{"compound": "a-InZnO (In:Zn = 2:1)", "system": "In atom (bonded to 6 O; 3.96 Å from the defect) at an O vacancy (charge +2; the missing O was bonded to 4 In; nearest metals In at 2.4 Å, In at 2.5 Å, In at 2.5 Å, In at 2.7 Å and Zn at 3.5 Å)", "method": "HSE06 on r2SCAN geometries", "remark": "such values missed their lab check, which had only other elements; a learned potential made the glass", "indium-115 quadrupolar coupling C_Q [MHz]": 99}